DFT results

We ran HSE06 on a missing Si atom near the SiO2/4H-SiC(1-100) interface (at a depth of 2.8 Å in the 4H-SiC from interface 1, site bound to 4 C) (remark: one site in one model; the defect moves or rebonds away from this site) and found that its net spin moment, q = 0 is 2 μ_B, its minimum carbon–carbon separation across the vacancy in the 0 charge state is 1.57 Å and its maximum Hirshfeld spin moment on a single atom (C), charge state 0 is 0.49 μ_B.

We ran HSE06 on an N vacancy near the interface of pseudomorphic Al0.5Ga0.5N on GaN(0001) (6.1 Å into GaN from interface 2, N-face GaN (000-1) / Al0.5Ga0.5N, 4-fold Ga coordination) (remark: one site in one model) and found that its net spin moment, q = 0 is 1 μ_B, its minimum gallium–gallium separation across the vacancy in the 0 charge state is 2.93 Å and its maximum Hirshfeld spin moment on a single atom (Ga), charge state 0 is 0.15 μ_B.

We ran HSE06 on an O vacancy close to the SiO2/Si0.25Ge0.75(001) interface, with unstrained Si0.25Ge0.75 (within a-SiO2, 0.0 Å beyond interface 1, first shell of 2 Si) (remark: one site in one model) and found that its net spin moment, q = -2 is 0.00 μ_B and its minimum silicon–silicon separation across the vacancy in the -2 charge state is 3.81 Å.

We ran HSE06 on an As vacancy near the interface of pseudomorphic In0.5Ga0.5As on InP(001) (distance into In0.5Ga0.5As from interface 1: 3.7 Å, first coordination shell of 2 Ga and 2 In) (remark: one site in one model; the defect moves or rebonds away from this site) and found that its net spin moment, q = -3 is 0.00 μ_B and its shortest interatomic distance across the vacant site, Ga-In, for charge state q = -3 is 2.66 Å.

When a 4H-decorated Si vacancy near the Si4O5N2/Si(001) interface (distance from interface 1 into the Si: 1.0 Å) is calculated with HSE06 (remark: one site in one model), the net spin moment, q = 0 is 0.00 μ_B.

When a Ga vacancy near the interface of Si3N4 on the polar faces of Al0.25Ga0.75N (5.8 Å into the Al0.25Ga0.75N from interface 1, the metal face, (0001), of Al0.25Ga0.75N against Si3N4, at a site bonded to 4 N) is calculated with HSE06 (remark: one site in one model), the net spin moment, q = -3 is 0.00 μ_B and the minimum nitrogen–nitrogen separation across the vacancy in the -3 charge state is 3.46 Å.

We ran HSE06 on the adjacent Nb_W–C_Se complex in free-standing monolayer 2H-WSe2 (remark: such sites, shapes and spins missed their lab check) and found that its total spin moment, charge state +1 is 0.0 μ_B, its nearest-neighbor Nb–C distance in charge state +1 is 2.23 Å, its atomic charge of Nb by Bader partitioning, total charge +1 is 1.59 e, its nearest-neighbor C–W distance in charge state +1 is 1.97 Å, its atomic charge of C by Bader partitioning, total charge +1 is -1.11 e and its total spin moment, charge state 0 is 1 μ_B.

We ran HSE06 on an O vacancy with added NH near the interface of amorphous HfO2 on amorphous Al2O3 (0.1 Å into the amorphous Al2O3 from interface 1) (remark: one site in one model; its depth differs with its charge) and found that its net spin moment, q = +2 is 0.00 μ_B.

When O-site C with added H close to the a-Al2O3/a-InGaZn4O7 interface (6.6 Å into the a-InGaZn4O7 from interface 1) is calculated with HSE06 (remark: one site in one model), the net spin moment, q = +4 is 1 μ_B and the maximum Hirshfeld spin moment on a single atom (In), charge state +4 is 0.31 μ_B.

We ran HSE06 on Ca_Mo point defect in suspended monolayer 2H-MoS2 (remark: may be a broken-symmetry spin state; such sites, shapes and spins missed their lab check) and found that its total spin moment, charge state -2 is 0.0 μ_B.

When an As vacancy near the interface of HfO2 on Ga-terminated GaAs(001) (7.6 Å into the GaAs from interface 1, the upper cation-terminated (001) face of GaAs against HfO2, at a site bonded to 4 Ga) is calculated with HSE06 (remark: one site in one model), the net spin moment, q = -2 is 1 μ_B, the minimum gallium–gallium separation across the vacancy in the -2 charge state is 2.53 Å and the maximum Hirshfeld spin moment on a single atom (Ga), charge state -2 is 0.24 μ_B.

We ran HSE06 on interstitial H near the interface of Al2SiO5 on GaN(0001) (2.5 Å into the amorphous Al2SiO5 from interface 1, the Ga face, (0001), of GaN against Al2SiO5, bonded to 1 O at charge +1, bonded to 1 Al + 1 Si at charge -1) (remark: one site in one model) and found that its net spin moment, q = -1 is 0.00 μ_B, its H–Si bond length, the shortest bond of the H atom, in charge state -1 is 1.589 Å and its IAO charge of the H atom, charge state -1 is -0.23 e.

We ran HSE06 on Ru interstitial inside the layer of free-standing monolayer 2H-WS2 (remark: the same atoms are lower as another defect; such sites, shapes and spins missed their lab check) and found that its total spin moment, charge state -1 is 1 μ_B, its nearest-neighbor Ru–W distance in charge state -1 is 2.22 Å and its atomic charge of Ru by Bader partitioning, total charge -1 is 0.11 e.

We ran HSE06 on an interfacial N dangling bond backed by three Ga, with F added, in SiO2 on the polar faces of Al0.25Ga0.75N (at a depth of 1.1 Å in Al0.25Ga0.75N, measured from interface 2 between its N face (000-1) and SiO2) (remark: one site in one model; the passivant doesn't stay bonded at the defect; the defect moves or rebonds away from this site) and found that its net spin moment, q = -1 is 1 μ_B, its F–Si bond length, the shortest bond of the F atom, in charge state -1 is 1.785 Å, its IAO charge of the F atom, charge state -1 is -0.52 e and its maximum Hirshfeld spin moment on a single atom (N), charge state -1 is 0.74 μ_B.

We ran HSE06 on a Si vacancy near the interface of HfO2/SiO2 on Si0.75Ge0.25(001) strained to Si (3.1 Å into the Si0.75Ge0.25 from interface 4, the lower (001) face of Si0.75Ge0.25 against SiO2, at a site bonded to 2 Ge + 2 Si) (remark: one site in one model) and found that its net spin moment, q = -1 is 1 μ_B, its shortest interatomic distance across the vacant site, Si-Ge, for charge state q = -1 is 2.91 Å and its maximum Hirshfeld spin moment on a single atom (Si), charge state -1 is 0.36 μ_B.

When near-interfacial O_i defect in an a-HfO2/a-InGa3Zn2O8 stack (3.1 Å deep in the a-HfO2 layer measured from interface 1, with bonds to 1 Hf and 2 O when charged +2, and to 4 Hf when charged -2) is calculated with HSE06 (remark: one site in one model; the defect moves or rebonds away from this site), the net spin moment, q = +1 is 1 μ_B, the O–Hf bond length, the shortest bond of the O atom, in charge state +1 is 1.938 Å, the IAO charge of the O atom, charge state +1 is -0.76 e and the maximum Hirshfeld spin moment on a single atom (O), charge state +1 is 0.57 μ_B.

We ran HSE06 on near-interfacial H_i defect in an a-La2O3/a-HfO2 stack (1.2 Å from interface 1 in a-La2O3, bonded to 1 O for q = +1 and to 3 La for q = -1) (remark: one site in one model) and found that its net spin moment, q = +1 is 0.00 μ_B, its H–O bond length, the shortest bond of the H atom, in charge state +1 is 0.966 Å and its IAO charge of the H atom, charge state +1 is 0.36 e.

We ran HSE06 on O_As near the interface of Al2O3 on In0.5Ga0.5As(001) with As termination (IF 1, upper As-terminated (001) In0.5Ga0.5As face against Al2O3, depth 4.4 Å in In0.5Ga0.5As, NN: 2 Ga, 2 In) (remark: one site in one model) and found that its net spin moment, q = +1 is 0.00 μ_B, its O–Ga bond length, the shortest bond of the O atom, in charge state +1 is 1.900 Å and its IAO charge of the O atom, charge state +1 is -0.75 e.

When an O-vacancy complex with 2 N in place of 2 neighboring O, near the interface between amorphous SiO2 and the amorphous InGaZnO4 beneath it (1.6 Å into the a-SiO2 from interface 1) is calculated with HSE06 (remark: one site in one model), the net spin moment, q = +2 is 0.00 μ_B.

We ran r2SCAN+rVV10 on single Se atom on free-standing 1L h-BN with a 5-7-7-5 Stone–Wales defect (at the permeation transition state, relaxed defect with two inequivalent sides, one labeled upper) (remark: bonds of the sheet break open; new bonds form within the sheet; the atom heals the defect) and found that its net magnetic moment is 0.00 μ_B.

When an N vacancy with 2 H atoms added near the interface between Al2O3 and GaN(0001) (at a depth of 0.9 Å in GaN, measured from interface 2 between its N face (000-1) and Al2O3) is calculated with HSE06 (remark: one site in one model), the net spin moment, q = -1 is 0.00 μ_B.

We ran HSE06 on interstitial H near the β-Ga2O3(-201)/a-SiO2 interface (5.2 Å into the β-Ga2O3 from interface 1, bonded to 1 O at charge +1, bonded to 1 Ga at charge -1) (remark: one site in one model; the H stays a proton, with its electrons on the stack's own atoms) and found that its net spin moment, q = 0 is 1 μ_B, its H–O bond length, the shortest bond of the H atom, in charge state 0 is 1.002 Å, its IAO charge of the H atom, charge state 0 is 0.32 e and its maximum Hirshfeld spin moment on a single atom (Ga), charge state 0 is 0.28 μ_B.

We ran HSE06 on near-interface nitrogen vacancy in a-Al2O3/a-Si3N4 (within a-Si3N4, 1.8 Å beyond interface 2, first shell of 3 Si) (remark: one site in one model) and found that its net spin moment, q = 0 is 1 μ_B, its minimum silicon–silicon separation across the vacancy in the 0 charge state is 2.34 Å and its maximum Hirshfeld spin moment on a single atom (Si), charge state 0 is 0.32 μ_B.

When O-vacancy defect near the interface between Al2O3 and Ge(001) (0.6 Å on the Al2O3 side of interface 2, the lower Ge(001)/Al2O3 interface, site bonded to 1 Al, 2 Ge) is calculated with HSE06 (remark: one site in one model), the net spin moment, q = 0 is 0.00 μ_B and the minimum germanium–germanium separation across the vacancy in the 0 charge state is 2.62 Å.

When substitutional N on the O site near the Si3N4 surface covered with SiO2 (within a-SiO2, 1.4 Å beyond interface 2, first shell of 2 Si) is calculated with HSE06 (remark: one site in one model), the net spin moment, q = -1 is 0.00 μ_B, the N–Si bond length, the shortest bond of the N atom, in charge state -1 is 1.645 Å and the IAO charge of the N atom, charge state -1 is -1.19 e.

We ran HSE06 on substitutional N at the O site with added H near the interface between amorphous Al2O3 and bixbyite In2O3(001) (located in bixbyite-type In2O3 at a distance of 2.5 Å from interface 1) (remark: one site in one model; the passivant doesn't stay bonded at the defect; its depth differs with its charge) and found that its net spin moment, q = +6 is 0.00 μ_B.

We ran HSE06 on near-interfacial O_i defect in an a-HfO2/a-SiO2 stack (6.0 Å from interface 1 in a-HfO2, bonded to 2 O for q = +2 and to 3 Hf for q = -2) (remark: one site in one model) and found that its net spin moment, q = +1 is 1 μ_B, its nearest-neighbor distance of the O atom, to O, charge state +1 is 1.304 Å, its IAO charge of the O atom, charge state +1 is -0.22 e and its maximum Hirshfeld spin moment on a single atom (O), charge state +1 is 0.47 μ_B.

When a Si vacancy defect near the (111) Si/SiO2 interface (Δz = 1.5 Å into Si from interface 2, site with coordination 4 (all Si)) is calculated with HSE06 (remark: one site in one model; the carrier is trapped on other atoms nearby), the net spin moment, q = -1 is 1 μ_B, the minimum silicon–silicon separation across the vacancy in the -1 charge state is 2.33 Å and the maximum Hirshfeld spin moment on a single atom (Si), charge state -1 is 0.25 μ_B.

We ran HSE06 on an O vacancy with added H near the interface of amorphous ZrO2 on amorphous Al2O3 (1.8 Å into the amorphous ZrO2 from interface 1) (remark: one site in one model; the passivant doesn't stay bonded at the defect; its depth differs with its charge) and found that its net spin moment, q = +3 is 0.00 μ_B, its H–O bond length, the shortest bond of the H atom, in charge state +3 is 0.997 Å and its IAO charge of the H atom, charge state +3 is 0.36 e.

When a missing Ga atom near the Al2O3/Ga-terminated GaAs(001) interface (d = 6.1 Å from interface 1 on the GaAs side, upper GaAs (001) face with cation termination contacting Al2O3, 4×As coordination) is calculated with HSE06 (remark: one site in one model; the defect moves or rebonds away from this site), the net spin moment, q = +1 is 0.00 μ_B and the minimum arsenic–arsenic separation across the vacancy in the +1 charge state is 2.48 Å.